Compound; Symmetry; System; Method; Remark; Result
Ti2Mo2CN3; P3m1; -1.5% uniaxial strain along [0001], other dimensions held; rev-vdW-DF2; doubtful; "density of states N(E) averaged over approximately E_F ± 0.2 eV 0.650 states/eV per atom; spin polarization near the Fermi level -8.37 %; highest spin moment of any atom 0.337 Bohr magnetons"
VPt2Se4Te2; C2/m; -0.8% uniaxial strain along [010]; PBE+D3(BJ); -; volume per atom 21.6 Å³ per atom
ordered W0.5Mo0.5O3; P4mm; +1.5% biaxial strain in the (001) plane, other dimensions held; DFT (PBE); -; "strain energy 8.674 meV per atom; average in-plane stress (tensile positive) 6.662 GPa"
FeVAs2; P-3m1; -; PET-OMat-S (machine-learned potential); -; lowest Γ-point phonon frequency excluding acoustic modes (imaginary reported as negative) 182.7 cm-1
CrCoNi2B4; Pm; -; DFT (PBEsol); -; density of states N(E) averaged over approximately E_F ± 0.2 eV 0.516 states/eV per atom
Bi6SSe4Te4; -; 2D form; DFT-LDA; doubtful; ionization potential 6.06 eV
ordered In0.5Ga0.5S0.5Se0.5; -; 2D form; DFT (PBE); doubtful; E_vac − E_CBM 4.69 eV
SrCaSn2O6; P4/mmm; -; TPSS; doubtful: it includes the strain energy of another functional's geometry; ΔE_f -2.21 eV per atom